Computed values

compound, symmetry, system, theory, result
ScTiCo4, F-43m, -, SevenNet-0 (machine-learned potential), lowest zone-center optical phonon frequency (negative if imaginary) 106.1 1/cm
trigonal magnesium silver chloride (MgAgCl3), "P-31m, no. 162", -1.2% biaxial strain in the (11-20) plane, r2SCAN, lowest zone-center optical phonon frequency (negative if imaginary) 17.32 1/cm; average ε∞ 3.255; long-wavelength refractive index n∞ averaged over polarisation directions 1.804